{"compound": "orthorhombic HfCu₆Al₆", "space_group": "Immm, orthorhombic", "method": "r2SCAN, for the best-conducting or the mean polarisation", "energy of the lowest-lying plasmon mode for the most conducting or the mean polarization [eV]": 17.19}
{"compound": "monoclinic SrMg₃Ga₂", "space_group": "C2/m, monoclinic", "method": "r2SCAN, for the best-conducting or the mean polarisation", "remark": "above a zero of ε1 at 1.26 eV that is too damped to count", "energy of the lowest-lying plasmon mode for the most conducting or the mean polarization [eV]": 11.67}
{"compound": "FeCo5Al4", "space_group": "P4/mmm", "method": "r2SCAN, for the best-conducting or the mean polarisation", "remark": "above a zero of ε1 at 0.95 eV that is too damped to count", "energy of the lowest-lying plasmon mode for the most conducting or the mean polarization [eV]": 18.46}
{"compound": "orthorhombic HfSBr", "space_group": "Pmmn, orthorhombic", "method": "r2SCAN+rVV10, for the best-conducting or the mean polarisation", "energy of the lowest-lying plasmon mode for the most conducting or the mean polarization [eV]": 2.46}
{"compound": "monoclinic Nb₂Te", "space_group": "C2/m, monoclinic", "method": "r2SCAN, for the best-conducting or the mean polarisation", "remark": "above a zero of ε1 at 0.61 eV that is too damped to count", "energy of the lowest-lying plasmon mode for the most conducting or the mean polarization [eV]": 20.00}
{"compound": "Sr5Hg2", "space_group": "C2/c", "system": "wavelength: 555, thickness: 200", "method": "PBEsol, for the best-conducting or the mean polarisation", "energy of the lowest-lying plasmon mode for the most conducting or the mean polarization [eV]": 4.09}
{"compound": "hexagonal ScCuSi", "space_group": "P-62m, hexagonal", "method": "r2SCAN, for the best-conducting or the mean polarisation", "remark": "above a zero of ε1 at 0.53 eV that is too damped to count", "energy of the lowest-lying plasmon mode for the most conducting or the mean polarization [eV]": 16.54}
{"compound": "Sc3Hf5N8", "space_group": "R-3m", "method": "r2SCAN, for the best-conducting or the mean polarisation", "energy of the lowest-lying plasmon mode for the most conducting or the mean polarization [eV]": 2.77}
{"compound": "orthorhombic SrMgCu₁₀", "space_group": "Pmmm, orthorhombic", "method": "r2SCAN, for the best-conducting or the mean polarisation", "energy of the lowest-lying plasmon mode for the most conducting or the mean polarization [eV]": 7.77}
{"compound": "half-Heusler MnPtSn", "space_group": "F-43m, cubic", "method": "r2SCAN, for the best-conducting or the mean polarisation", "energy of the lowest-lying plasmon mode for the most conducting or the mean polarization [eV]": 1.98}
{"compound": "trigonal Sc₃AgGa₂", "space_group": "P-3m1, trigonal", "method": "r2SCAN, for the best-conducting or the mean polarisation", "remark": "above a zero of ε1 at 0.81 eV that is too damped to count", "energy of the lowest-lying plasmon mode for the most conducting or the mean polarization [eV]": 13.67}
{"compound": "Ca2LaCu6", "space_group": "Imma", "method": "r2SCAN, for the best-conducting or the mean polarisation", "energy of the lowest-lying plasmon mode for the most conducting or the mean polarization [eV]": 11.45}